Within r²SCAN, Mg3AgB4 (P-6m2) is found to have a bulk elastic modulus of 113 GPa.
Within revTPSS, hydrogen in an interstitial position (H_i) in NiCu2Al3 (P-3m1) (remark: in a cell of 18 atoms) is found to have a binding energy Eb of one inserted H atom of -1.23 eV and an effective volume of one added hydrogen atom of 4.4 Å³.
Ba6Ti3Te2O18 (R-3m) was studied in r²SCAN, where its calculated band gap Eg equals 2.23 eV.
Si5O4N4 (Pmc2_1) was studied in HSE, where its calculated band gap Eg equals 6.52 eV.
Lithium in an interstitial position (Li_i) in SrBiAlTiO6 (R3) was studied in the study of a defect (r2SCAN, against HSE06's band edges, with one trapped carrier's self-interaction removed), where its defect formation energy at mid-gap under the most favorable growth conditions equals 1.76 eV and its Li_i formation energy (EF at midgap, elemental Li reference) equals -0.67 eV.
Cs4Co2Mo2N7 (P-1) was studied in r²SCAN, where its largest site-resolved magnetic moment equals 2.17 μB, its magnetization equals 0.00 T and its energy of the lowest non-ferromagnetic order relative to the ferromagnetic state equals -144 meV per magnetic atom.
Within r2SCAN+U, Li2ZnMo2O8 (R3) is found to have a bulk elastic modulus of 27 GPa.
Within HSE, Zn6Ti13O32 (R3) is found to have a calculated minimum direct band gap of 4.90 eV, a density ρ of 4.29 g/cc and a signed distance to the hull of all other phases (positive above) of 34 meV atom⁻¹.
MoB4 (molybdenum tetraboride) (R-3m) was studied in r2SCAN+rVV10, where its bulk elastic modulus equals 289 GPa.
K3Cu3P2 (R-3m) was studied in r2SCAN+rVV10, where its density ρ equals 3.40 g/cc, its signed distance to the hull of all other phases (positive above) equals -40 meV atom⁻¹ and its atomization energy per atom equals 3.18 eV per atom.
rocksalt manganese(II) oxide was studied in r2SCAN (on a learned potential's structures, which DFT didn't relax again where its forces were small, with any size correction from that potential's own relaxations) (remark: here with no correction for the supercell's size), where its Em(V_O) along the lowest-barrier path equals 1.49 eV.
Within r²SCAN, the (10-1) surface of Sc2Rh3Ga9 (C2/c) is found to have a specific surface energy of 1.49 J m⁻².
Within r²SCAN, Zr9Ga2C6 (C2/m) is found to have a modulus of elasticity in shear of 88 GPa and an E of 214 GPa.
Within r²SCAN, Ag5Ga3Te8 (P-4) is found to have a net magnetization of 0.00 Bohr magnetons per atom.
Zr3SiN(130) surface (Cmcm) was studied in r²SCAN, where its WF equals 3.76 eV.
Mg2ZnBeTe4 (Pc) was studied in r2SCAN+rVV10, where its enthalpy of formation equals -0.74 eV per atom.